| crystal | symmetry | system | theory | remark | result |
|---|---|---|---|---|---|
| Nb2Ru3In | P4/mmm | - | BEEF-vdW | - | density of states within about 0.2 eV of the Fermi energy 0.846 states/eV per atom |
| RuBiAs | P2_1/c | (010) surface plane, thickness t = 12.9 Å | PBEsol | - | density of states within about 0.2 eV of the Fermi energy 0.545 states/eV per atom |
| MnPSe4 | C2/m | sheet, 1 layer | PBEsol | - | density of states within about 0.2 eV of the Fermi energy 0.248 states/eV per atom; spin polarization ratio near the Fermi energy 4.67 %; largest local magnetic moment (spin contribution) 2.586 μ_B |
| Sc2Pt2Ga | - | (100)-oriented slab, thickness ≈ 8 Å, indices referred to the ordered cell | optPBE-vdW | - | density of states within about 0.2 eV of the Fermi energy 0.764 states/eV per atom |
| ScNiSi3 | Cmmm | (100) surface plane, thickness t = 5.7 Å | PBEsol | - | density of states within about 0.2 eV of the Fermi energy 0.559 states/eV per atom |
| Fe8Co2Si | C2/m | (100) surface, 13.7 Å film | HISS | - | density of states within about 0.2 eV of the Fermi energy 0.195 states/eV per atom; spin polarization ratio near the Fermi energy 14.38 %; largest local magnetic moment (spin contribution) 3.282 μ_B |
| MnAu2Sn6 | Immm | (001) surface, 14.3 Å film | PBEsol | doubtful | density of states within about 0.2 eV of the Fermi energy 0.504 states/eV per atom |
| Mg2Y2Cu | Ibam | (100) surface, 12.7 Å film | BEEF-vdW | - | density of states within about 0.2 eV of the Fermi energy 0.955 states/eV per atom |
| La6Ag5Al | - | (010)-oriented slab, approx. thickness: 8 Å, orientation: {110} (parent cubic basis), substitution: Zn for outermost Ag | HSE06 | doubtful | density of states within about 0.2 eV of the Fermi energy 0.727 states/eV per atom |
| Y6GaAs2 | P-62m | - | PBEsol | - | density of states within about 0.2 eV of the Fermi energy 1.548 states/eV per atom |
| SrAu2AgGe | - | (010)-oriented slab, t_film ≈ 9 Å, surface ∥ parent {100}_tet, Si replacing the outermost Ge | r2SCAN | - | density of states within about 0.2 eV of the Fermi energy 0.383 states/eV per atom |
| La3Pt2Si4 | C2/m | (001) surface plane, thickness t = 8.3 Å | HSE06 | - | density of states within about 0.2 eV of the Fermi energy 0.664 states/eV per atom |
| MnPd4Cu4 | I4/mmm | - | HISS | - | density of states within about 0.2 eV of the Fermi energy 0.229 states/eV per atom; spin polarization ratio near the Fermi energy -7.33 %; largest local magnetic moment (spin contribution) 4.364 μ_B |
| CrB-type YGe | - | (110) surface plane, thickness t = 3.9 Å | PBEsol | - | density of states within about 0.2 eV of the Fermi energy 1.159 states/eV per atom |
| PtFeO2 | R-3m | - | r2SCAN | - | density of states within about 0.2 eV of the Fermi energy 0.455 states/eV per atom; mean Fermi velocity ⟨v_F⟩ 3.262 10⁵ m/s; spin polarization ratio near the Fermi energy 2.75 %; largest local magnetic moment (spin contribution) 3.938 μ_B |
| HfIrAl2 | Cmcm | (010) surface plane, thickness t = 19.1 Å | r²SCAN+SOC | - | density of states within about 0.2 eV of the Fermi energy 0.328 states/eV per atom |
| MoCoNi | P3m1 | (11-20) surface plane, thickness t = 3.9 Å | PBEsol | - | density of states within about 0.2 eV of the Fermi energy 1.438 states/eV per atom; spin polarization ratio near the Fermi energy -29.99 %; largest local magnetic moment (spin contribution) 1.476 μ_B |
| Pd8AgZn2 | C2/m | (100) surface, 13.1 Å film | HSE06 | - | density of states within about 0.2 eV of the Fermi energy 0.440 states/eV per atom |
| Pd2NiAu3Sn6 | C2/m | (110) surface plane, thickness t = 12.1 Å | SOGGA | - | density of states within about 0.2 eV of the Fermi energy 0.520 states/eV per atom |
| HfZr2C3 | P-3m1 | (10-10) surface plane, thickness t = 14.2 Å | WC | - | density of states within about 0.2 eV of the Fermi energy 0.360 states/eV per atom |
| YbCuAs2 | P4/nmm | (100) surface plane, thickness t = 9.7 Å | BLYP | - | density of states within about 0.2 eV of the Fermi energy 0.322 states/eV per atom |
| NiAu2In | I4/mmm | (100) surface plane, thickness t = 6.1 Å | PBEsol | - | density of states within about 0.2 eV of the Fermi energy 0.603 states/eV per atom |
| Pt2Se3Te | P21/m | sheet, 2 layers | LDA | - | density of states within about 0.2 eV of the Fermi energy 0.276 states/eV per atom |
| LaAuSn | P6_3mc | - | r2SCAN | - | density of states within about 0.2 eV of the Fermi energy 0.197 states/eV per atom |